According to CCSD(T)//ωB97X-D3(BJ), the ionizing electron–SeO2(OH) collision in the gas phase that yields the SeO2 cation, a neutral OH fragment and 2 free electrons (remark: not checked against measurements) has a thermodynamic threshold energy at 0 K of 12.67 eV.
At the r2SCAN-D4//ωB97X-D3(BJ) level, dissociative electron attachment to gas-phase Ta(SH)3 producing Ta(SH)2⁻ and SH (remark: not checked against measurements; a ground state's spin is unsure; the neutral has a lower form) shows a thermodynamic threshold energy at 0 K of 2.78 eV.
At the ωB97M-V//ωB97X-D3(BJ) level, the gas-phase dissociative electron attachment e⁻ + Cu(nacnac)(PH3) → Cu(PH3) + nacnac⁻ (nacnac: N,N'-dimethyl-2,4-pentanediiminato) (remark: not checked against measurements) shows a thermodynamic threshold energy at 0 K of 2.42 eV.
According to PBE0-D3(BJ)//ωB97X-D3(BJ), the gas-phase electron-impact dissociative ionization C2F5Br + e⁻ → Br⁺ + C2F5 + 2e⁻ (parent molecule: bromopentafluoroethane) has a thermodynamic threshold energy at 0 K of 14.57 eV.
At the B2GP-PLYP-D3(BJ)//ωB97X-D3(BJ) level, the gas-phase DEA reaction CCl2Br + e⁻ → CCl2⁻ + Br (remark: not checked against measurements) shows a thermodynamic threshold energy at 0 K of 0.64 eV.
At the r2SCAN-D4//ωB97X-D3(BJ) level, the gas-phase ion-pair formation e⁻ + Ti(iPr)Cl3 → Ti(iPr)Cl2⁺ + Cl⁻ + e⁻ (remark: not checked against measurements) shows a thermodynamic threshold energy at 0 K of 8.15 eV.
According to r2SCAN-D4//ωB97X-D3(BJ), the gas-phase DEA reaction GeF2Cl + e⁻ → GeFCl⁻ + F (remark: not checked against measurements) has a thermodynamic threshold energy at 0 K of 2.01 eV.
At the ωB97M-V//ωB97X-D3(BJ) level, the gas-phase dissociative ionization e⁻ + ZrCl3(NHtBu) → ZrCl2(NHtBu)⁺ (rearranged) + Cl + 2 e⁻ (remark: not checked against measurements) shows a thermodynamic threshold energy at 0 K of 11.61 eV.
At the CCSD(T)//ωB97X-D3(BJ) level, the gas-phase ion-pair formation e⁻ + AsCl2(NEtMe) → AsCl(NEtMe)⁺ + Cl⁻ + e⁻ (remark: not checked against measurements) shows a thermodynamic threshold energy at 0 K of 6.44 eV.
According to r2SCAN-D4//ωB97X-D3(BJ), the gas-phase dissociative ionization e⁻ + MoCp2F → MoCp2 + F⁺ + 2 e⁻ (remark: not checked against measurements) has a thermodynamic threshold energy at 0 K of 22.14 eV.
At the r2SCAN-D4//ωB97X-D3(BJ) level, the gas-phase dissociative ionization e⁻ + SiHEt → SiH⁺ + C2H5 + 2 e⁻ (remark: not checked against measurements) shows a thermodynamic threshold energy at 0 K of 10.94 eV.
According to ωB97M-V//ωB97X-D3(BJ), the gas-phase dissociative ionization e⁻ + InMeCl → InMe⁺ + Cl + 2 e⁻ (remark: not checked against measurements) has a thermodynamic threshold energy at 0 K of 10.18 eV.
According to ωB97M-V//ωB97X-D3(BJ), the gas-phase dissociative ionization e⁻ + MeOH → CH2OH⁺ + H + 2 e⁻ (parent molecule: methanol) has a thermodynamic threshold energy at 0 K of 11.52 eV.
At the CCSD(T)//ωB97X-D3(BJ) level, the gas-phase DEA reaction GaF2Cl + e⁻ → GaFCl⁻ + F (remark: not checked against measurements) shows a thermodynamic threshold energy at 0 K of 2.25 eV.
At the CCSD(T)//ωB97X-D3(BJ) level, the gas-phase ion-pair formation e⁻ + Ni(NMe2) → Ni⁺ + NMe2⁻ + e⁻ (remark: not checked against measurements; spin-contaminated) shows a thermodynamic threshold energy at 0 K of 9.52 eV.
At the PBE0-D3(BJ)//ωB97X-D3(BJ) level, gas-phase negative ion formation via e⁻ + SiF2I2 → SiF2I + I⁻ (remark: not checked against measurements) shows a thermodynamic threshold energy at 0 K of 0.17 eV.
At the PBE0-D3(BJ)//ωB97X-D3(BJ) level, the gas-phase dissociative ionization e⁻ + GaH2(OtBu) → GaH2 + OtBu⁺ (rearranged) + 2 e⁻ (remark: not checked against measurements) shows a thermodynamic threshold energy at 0 K of 9.79 eV.
At the CCSD(T)//ωB97X-D3(BJ) level, the gas-phase ion-pair formation e⁻ + C4H2 → C2H⁺ + C2H⁻ + e⁻ (parent molecule: butadiyne) (remark: not checked against measurements) shows a thermodynamic threshold energy at 0 K of 15.54 eV.
At the ωB97M-V//ωB97X-D3(BJ) level, the gas-phase dissociative electron attachment e⁻ + Mg(NH2)(NEtMe) → Mg(NEtMe) + NH2⁻ (remark: not checked against measurements) shows a thermodynamic threshold energy at 0 K of 3.03 eV.
At the B2GP-PLYP-D3(BJ)//ωB97X-D3(BJ) level, the gas-phase ion-pair formation e⁻ + CrMe2 → CrMe⁺ + CH3⁻ + e⁻ (remark: not checked against measurements) shows a thermodynamic threshold energy at 0 K of 9.20 eV.
According to ωB97M-V//ωB97X-D3(BJ), the gas-phase ion-pair formation e⁻ + allyl → CH2=C=CH2⁺ + H⁻ + e⁻ (parent molecule: allyl radical) (remark: not checked against measurements) has a thermodynamic threshold energy at 0 K of 11.05 eV.
At the r2SCAN-D4//ωB97X-D3(BJ) level, the gas-phase dissociative electron attachment e⁻ + BH2(NH3) → BH(NH3) + H⁻ (remark: not checked against measurements; a ground state's spin is unsure) shows a thermodynamic threshold energy at 0 K of 3.51 eV.
At the PBE0-D3(BJ)//ωB97X-D3(BJ) level, the gas-phase dissociative electron attachment e⁻ + WO(OMe)2 → WO(OMe) + OCH3⁻ (remark: not checked against measurements) shows a thermodynamic threshold energy at 0 K of 3.24 eV.
According to CCSD(T)//ωB97X-D3(BJ), the gas-phase ion-pair formation e⁻ + H3PO3 → PO(OH)2⁺ + H⁻ + e⁻ (parent molecule: phosphonic acid) (remark: not checked against measurements) has a thermodynamic threshold energy at 0 K of 11.31 eV.
At the PBE0-D3(BJ)//ωB97X-D3(BJ) level, the gas-phase dissociative ionization e⁻ + Pd(PF3)2 → Pd(PF3)⁺ + PF3 + 2 e⁻ (remark: not checked against measurements) shows a thermodynamic threshold energy at 0 K of 9.76 eV.
At the CCSD(T)//ωB97X-D3(BJ) level, the gas-phase dissociative ionization e⁻ + ScMe2(OH) → ScMe(OH)⁺ + CH3 + 2 e⁻ (remark: not checked against measurements) shows a thermodynamic threshold energy at 0 K of 9.10 eV.
At the CCSD(T)//ωB97X-D3(BJ) level, F atom loss on electron ionization of gaseous MoH2F2 leaving a rearranged MoH2F⁺ cation and 2 free electrons (remark: not checked against measurements; a ground state's spin is unsure) shows a thermodynamic threshold energy at 0 K of 13.52 eV.
At the B2GP-PLYP-D3(BJ)//ωB97X-D3(BJ) level, the gas-phase dissociative ionization e⁻ + GaCl2(PH3) → GaCl2 + PH3⁺ + 2 e⁻ (remark: not checked against measurements) shows a thermodynamic threshold energy at 0 K of 10.18 eV.
At the ωB97M-V//ωB97X-D3(BJ) level, the gas-phase dissociative ionization e⁻ + GeMe(OMe)3 → Ge(OMe)3 + CH3⁺ + 2 e⁻ (remark: not checked against measurements) shows a thermodynamic threshold energy at 0 K of 13.19 eV.
According to B2GP-PLYP-D3(BJ)//ωB97X-D3(BJ), the ionizing electron–TiF4(OH2) collision in the gas phase that yields the TiF4 cation, a neutral H2O fragment and 2 free electrons (remark: not checked against measurements) has a thermodynamic threshold energy at 0 K of 14.88 eV.
At the CCSD(T)//ωB97X-D3(BJ) level, the gas-phase dissociative ionization e⁻ + allyl → CH2CHCH⁺ (rearranged) + H + 2 e⁻ (parent molecule: allyl radical) (remark: not checked against measurements) shows a thermodynamic threshold energy at 0 K of 12.06 eV.
According to r2SCAN-D4//ωB97X-D3(BJ), the gas-phase ion-pair formation e⁻ + InH2(NHtBu) → InH2⁻ + NHtBu⁺ (rearranged) + e⁻ (remark: not checked against measurements) has a thermodynamic threshold energy at 0 K of 6.53 eV.